DFT results

PBEsol run on hexagonal GaSrZn (space group P6₃/mmc, #194), substitutional Ni on the Zn site, 1 out of 8 finished: substitutional energy = 0.33 eV